Q: What does r2SCAN+rVV10 give for Ba3Pu2O7 (Cmc21)?
A: The formation energy is -3.30 eV/atom.

Task: estimate the HSE result for Zn2PtO4 (P4122).
Answer: formation energy -1.12 eV/atom